First-principles data

compound & space group & case & method & remark & result \\
\hline
4H-SiC & P63mc & Be on Si's site next to Mg on Si's site, on the hexagonal site of Si and the hexagonal site of Si, net spin 1 μB at charge -1 and 0 μB at charge -2, in a metastable form at charge -2 & r²SCAN + one-dimensional multiphonon theory with HSE06 coupling & the spin is unsure; other routes probably dominate; such values missed their lab check badly, and real capture can be far faster & direct non-radiative multiphonon capture cross-section for holes at room temperature, defect initially in charge state -2 6.5e-16 cm² \\
monoclinic HfO2 & P21/c & C on O's site next to Sn on Hf's site, on the O site with 3 Hf neighbours at a mean 2.08 Å, net spin 0 μB at charge +2 and 1 μB at charge +1, in a metastable form at charge +2 & HSE06 + one-dimensional multiphonon theory & a lower electronic state was found; one charge is never the lowest (negative U); other routes probably dominate; such values missed their lab check badly, and real capture can be far faster & direct MPE electron capture cross section at room temperature (initial charge +2) 8.1e-22 cm²; direct MPE electron capture cross section at 150 K (initial charge +2) 4e-23 cm²; direct MPE electron capture cross section at 450 K (initial charge +2) 1.6e-20 cm²; nonradiative electron capture coefficient at room temperature, direct multiphonon emission, for a center initially in charge state +2 7.6e-15 cm³/s; activation energy of the electron capture cross-section near 300 K, charge state +2 0.17 eV \\
ZrHfO$_4$ & #7 & N in an interstitial position, net spin moment: 0 μB for charge +3, 1 μB for charge +2, metastable defect configuration for charge +2 & r²SCAN + one-dimensional multiphonon theory with HSE06 coupling & the carrier changes its orbital on the way; one vibration describes it poorly; from an extrapolated curve; near or past the s-wave limit, so it only shows fast capture; such values missed their lab check badly, and real capture can be far faster & direct MPE electron capture cross section at room temperature (initial charge +3) 1.9e-12 cm² \\
diamond cubic Si & #227 & Se substitutional complexed with an Au substitutional, μ$_{tot}$(q = +1) = 2 μB, μ$_{tot}$(q = 0) = 1 μB & HSE06 + one-dimensional multiphonon theory & the spin is unsure; from an extrapolated curve; other routes probably dominate; such values missed their lab check badly, and real capture can be far faster & direct MPE electron capture cross section at room temperature (initial charge +1) 2.2e-21 cm²; direct MPE electron capture cross section at 150 K (initial charge +1) 2.5e-24 cm²; direct MPE electron capture cross section at 450 K (initial charge +1) 6.3e-20 cm²; nonradiative electron capture coefficient at room temperature, direct multiphonon emission, for a center initially in charge state +1 4.5e-14 cm³/s; activation energy of the electron capture cross-section near 300 K, charge state +1 0.24 eV \\
beta-Ga2O3 & C2/m & Sb on Ga's site, on the Ga site with 6 O neighbours at a mean 2.00 Å, net spin 0 μB at charge +2 and 1 μB at charge +1 & r²SCAN + one-dimensional multiphonon theory with HSE06 coupling & one charge is never the lowest (negative U); from an extrapolated curve; near or past the s-wave limit, so it only shows fast capture; such values missed their lab check badly, and real capture can be far faster & direct MPE electron capture cross section at room temperature (initial charge +2) 9.5e-14 cm² \\
beta-Si3N4 & P63/m & B on Si's site next to O on N's site, on the N site with 3 Si neighbours at a mean 1.74 Å, net spin 1 μB at charge -1 and 0 μB at charge -2, in a metastable form at charge -1 & r²SCAN + one-dimensional multiphonon theory with HSE06 coupling & one charge is never the lowest (negative U); the pair isn't bound at some charges; from an extrapolated curve; other routes probably dominate; such values missed their lab check badly, and real capture can be far faster & direct non-radiative multiphonon capture cross-section for holes at room temperature, defect initially in charge state -2 5.4e-18 cm² \\
monoclinic ZrO$_2$ & - & C in an interstitial position, μ$_{tot}$(q = +2) = 0 μB, μ$_{tot}$(q = +1) = 1 μB & DD-r²SCAN + one-dimensional multiphonon theory with HSE06 coupling & one charge is never the lowest (negative U); from an extrapolated curve; other routes probably dominate; depends on where the coupling is taken; such values missed their lab check badly, and real capture can be far faster & direct MPE electron capture cross section at room temperature (initial charge +2) 1.5e-16 cm² \\
rutile TiO$_2$ & #136 & Pt at the Ti position, μ$_{tot}$(q = +1) = 1 μB, μ$_{tot}$(q = 0) = 0 μB & HSE06 + one-dimensional multiphonon theory & depends on the cell's size; other routes probably dominate; such values missed their lab check badly, and real capture can be far faster & direct MPE electron capture cross section at room temperature (initial charge +1) 1.4e-24 cm²; direct MPE electron capture cross section at 450 K (initial charge +1) 1.3e-23 cm²; nonradiative electron capture coefficient at room temperature, direct multiphonon emission, for a center initially in charge state +1 1.7e-17 cm³/s \\
bixbyite In$_2$O$_3$ & #206 & H in an interstitial position complexed with N at the O position, net spin moment: 1 μB for charge +1, 0 μB for charge 0, metastable defect configuration for charge 0 & HISS + one-dimensional multiphonon theory with HSE06 coupling & one charge is never the lowest (negative U); other routes probably dominate; such values missed their lab check badly, and real capture can be far faster & direct MPE electron capture cross section at room temperature (initial charge +1) 7.2e-17 cm² \\
zincblende GaAs & - & Ga-site vacancy complexed with Sn at the Ga position, μ$_{tot}$(q = -1) = 1 μB, μ$_{tot}$(q = -2) = 0 μB & HSE06 + one-dimensional multiphonon theory & from an extrapolated curve; other routes probably dominate; such values missed their lab check badly, and real capture can be far faster & direct MPE electron capture cross section at room temperature (initial charge -1) 4.7e-21 cm²; direct MPE electron capture cross section at 150 K (initial charge -1) 5.2e-24 cm²; direct MPE electron capture cross section at 450 K (initial charge -1) 8.7e-20 cm²; nonradiative electron capture coefficient at room temperature, direct multiphonon emission, for a center initially in charge state -1 2.2e-13 cm³/s; activation energy of the electron capture cross-section near 300 K, charge state -1 0.21 eV \\
hexagonal La2O3 & P-3m1 & N on O's site, net spin 2 μB at charge +3 and 1 μB at charge +2 & r²SCAN + one-dimensional multiphonon theory with HSE06 coupling & one charge is never the lowest (negative U); the host also self-traps holes; such values missed their lab check badly, and real capture can be far faster & direct non-radiative multiphonon capture cross-section for holes at room temperature, defect initially in charge state +2 4.5e-18 cm² \\
α-Al$_2$O$_3$ & - & Nb at the Al position, μ$_{tot}$(q = 0) = 2 μB, μ$_{tot}$(q = -1) = 3 μB & r²SCAN + one-dimensional multiphonon theory with HSE06 coupling & such values missed their lab check badly, and real capture can be far faster & direct MPE electron capture cross section at room temperature (initial charge 0) 2.3e-16 cm² \\